Crystal, Case, Functional, Remark, Result
the second transition state in the aqueous cleavage of the Si-Si bond of SiF3-SiH2BH3⁻ (a cluster model of boron-doped silicon) by water, "3 further explicit waters, in pure water, associative path; at this point: Si-Si breaks and H transfer", ωB97M-V/SMD//B3LYP-D4, -, Si(central)–Si(leaving) Wiberg index 0.52; intrinsic atomic orbital (IAO) charge on the Si center 1.72 e; IAO partial charge of the leaving silicon atom 0.38 e
wet-etch step in which aqueous H₂O₂ breaks the Sn-O bond of the SnO cluster model Sn(OH)-OSnOH while keeping its own O-O bond, "3 further explicit waters, etchant at 1 mol/L, a second alternative to the lowest path found, a path on which the metal first binds the new group", LC-ωPBE-D3(BJ)/SMD//B3LYP-D4, "this method missed its lab check; the metal has fewer neighbors than in many solids, so may react far more easily than its film; the metal may hold too few waters; ωB97M-V's barriers on metals are below measured ones; forms with a further bridge, which can be much lower, were left out", "overall free-energy barrier ΔG‡ (25 °C, largest climb from the reactants or any earlier minimum) 47.4 kJ mol⁻¹"